Calculated properties

Within r²SCANh, InNbO4 (space group P2/c) is found to have a net spin moment of 0.00 μB/atom. Sc6SeO12 (space group No. 148) was studied in hybrid DFT (HSE06), where its net spin moment equals 0.00 μB/atom.